DFT results

Q: What does r²SCAN on PBEsol geometries give for C randomly substituted for Si in WSi2 (space group I4/mmm) (5% of Si sites, equivalent to 3.2 per 100 total lattice sites) (remark: many defects may have changed form on relaxing)?
A: The approximate relative contribution of tungsten to the PDOS at EF is 76 %, the approximate relative contribution of silicon to the PDOS at EF is 20 % and the approximate relative contribution of carbon to the PDOS at EF is 4 %.